Computed values

FeCr2S4 (iron chromium sulfide) in C2/m, no. 12, (001) surface, 10.2 Å film / CHGNet 0.3.0 (machine-learned potential) / E_surf 1.28 J m⁻²
Sc3RhPd2Ga3 in P-62m, neutral Pd vacancy, 27-atom cell / r2SCAN / mean outward displacement of first-shell atoms from the defect site 0.026 angstrom / largest displacement of a host atom 0.340 angstrom